First-principles data

* 3-layer stack of GaS in AbbA CaaC AccA stacking, stacking listed bottom to top, anions in uppercase: LDA (remark: not checked against measurements; the LDA lacks long-range dispersion) Eb per interface 8.47 meV Å⁻²
* HfS2 monolayer on a polar CuInP2S6 monolayer, HfS2(√3×√3)/polar layer(1×1), interlayer twist 30°, polar layer strained to commensurability, its Cu side at the interface, its dipole toward the interface: rev-vdW-DF2 (remark: not checked against measurements) interlayer binding energy 18.94 meV Å⁻², interlayer separation measured between the facing planes of atoms 3.020 Å, step in the planar-averaged electrostatic potential, upper vacuum minus lower 0.448 V
* monolayer GaSe-type AlS on a polar monolayer of CuInP2S6, √3×√3 on 1×1 cells, rotated by 30°, the polar layer strained to fit, the polar layer's dipole away from GaSe-type AlS, which lies on its side without the Cu: r2SCAN+rVV10 (remark: not checked against measurements) interlayer binding energy 14.75 meV Å⁻², interlayer separation measured between the facing planes of atoms 3.250 Å, step in the planar-averaged electrostatic potential, upper vacuum minus lower -0.475 V, electron transfer from the polar layer to GaSe-type AlS -0.17 ×10¹² cm⁻²
* monolayer H-MoTe2 on a polar monolayer of CuInP2S6, √3×√3 on 1×1 cells, rotated by 30°, the polar layer strained to fit, the polar layer's dipole towards H-MoTe2, which lies on its side with the Cu: rev-vdW-DF2 (remark: not checked against measurements) interlayer binding energy 21.36 meV Å⁻², interlayer separation measured between the facing planes of atoms 3.290 Å, step in the planar-averaged electrostatic potential, upper vacuum minus lower 0.565 V
* MoS2(bottom)/WS2(middle)/MoS2(top) trilayer in AbA BaB AbA registry, stacking listed bottom to top, anions in uppercase, layers strained to a common in-plane lattice constant: LDA (remark: not checked against measurements; the LDA lacks long-range dispersion) Eb per interface 12.77 meV Å⁻²
* parallel-stacked bilayer MoSe2 along the AbA BcB → AbA CaC sliding path, stacking listed bottom to top, anions in uppercase: r2SCAN+rVV10 (remark: not checked against measurements) interlayer binding energy 21.20 meV Å⁻², E_barrier for interlayer sliding 15.13 meV per unit cell, sliding energy barrier per unit area 1.603 meV Å⁻², maximum interlayer shear stress 426 MPa, 2D stiffness coefficient C11 of a single layer 121.0 N/m, 2D stiffness coefficient C12 of a single layer 28.0 N/m
* few-layer WSe2 (5 layers, AbA BcB AbA CaC AbA stacking order), stacking listed bottom to top, anions in uppercase: r2SCAN+rVV10 (remark: not checked against measurements) Eb per interface 21.88 meV Å⁻²
* a parallel bilayer of SnSe2 on HfSe2 sliding from AbC AbC to AbC BcA stacking, sites lettered from the bottom, anions in capitals, strained to a common lattice: LDA (remark: not checked against measurements; the LDA lacks long-range dispersion) interlayer binding energy (in AbC AbC stacking) 13.05 meV/Å²
* 4-layer stack of BN in Ab Bc Ab Ba stacking, stacking listed bottom to top, anions in uppercase: LDA (remark: not checked against measurements; the LDA lacks long-range dispersion) Eb per interface 10.22 meV Å⁻²
* vertical heterostructure of one PtS2 monolayer on one polar α-In2Se3-type Ga2S3 monolayer, (1×1)/(1×1) heterostructure, polar layer lattice-matched by strain and polarized away from the PtS2 on its six-coordinate side: r2SCAN+rVV10 (remark: not checked against measurements) interlayer binding energy 17.98 meV Å⁻², interlayer separation measured between the facing planes of atoms 3.030 Å, step in the planar-averaged electrostatic potential, upper vacuum minus lower -1.777 V, polar-layer-to-PtS2 electron transfer per unit area 4.05 ×10¹² cm⁻²
* 4-monolayer WS2 film in the AbA/BcB/CaC/AbA configuration, stacking listed bottom to top, anions in uppercase: r2SCAN+rVV10 (remark: not checked against measurements) Eb per interface 22.20 meV Å⁻²
* AP-stacked bilayer PtS2 along the sliding path from AbC AcB to AbC BaC, stacking listed bottom to top, anions in uppercase: LDA (remark: not checked against measurements; the LDA lacks long-range dispersion) interlayer binding energy 14.61 meV Å⁻²
* 4-layer MoS2 with AbA BcB CbC AcA stacking, stacking listed bottom to top, anions in uppercase: LDA (remark: not checked against measurements; the LDA lacks long-range dispersion) Eb per interface 12.73 meV Å⁻²
* bilayer of GaSe-type In2SSe (Se-In-In-S from the bottom) on InSe sliding from AbbA BaaB to AbbA CbbC stacking, stacking listed bottom to top, anions in uppercase, layers strained to a common in-plane lattice constant: r2SCAN+rVV10 (remark: not checked against measurements) interlayer binding energy (in AbbA BaaB stacking) 14.81 meV/Å², sliding barrier (out of AbbA BaaB stacking) 18.13 meV per unit cell, sliding barrier per area (out of AbbA BaaB stacking) 1.330 meV/Å², sliding barrier (out of AbbA CbbC stacking) 16.19 meV per unit cell, peak interlayer shear stress (out of AbbA BaaB stacking) 274 MPa
* bilayer of GaSe-type Ga2SSe (Se-Ga-Ga-S from the bottom) on H-MoTe2 sliding from AbA BaaB to AbA CbbC stacking, stacking listed bottom to top, anions in uppercase, layers strained to a common in-plane lattice constant: optB86b-vdW (remark: not checked against measurements; sensitive to the choice of valence shells) interlayer binding energy (in AbA BaaB stacking) 21.92 meV/Å², sliding barrier (out of AbA BaaB stacking) 23.15 meV per unit cell, sliding barrier per area (out of AbA BaaB stacking) 2.066 meV/Å², sliding barrier (out of AbA CbbC stacking) 7.29 meV per unit cell, peak interlayer shear stress (out of AbA BaaB stacking) 423 MPa
* three-layer MoSe2/WSe2/WSe2 vdW heterostack with MoSe2 at the bottom and stacking order AbA-CaC-AcA, stacking listed bottom to top, anions in uppercase, layers strained to a common in-plane lattice constant: LDA (remark: not checked against measurements; the LDA lacks long-range dispersion) Eb per interface 13.12 meV Å⁻²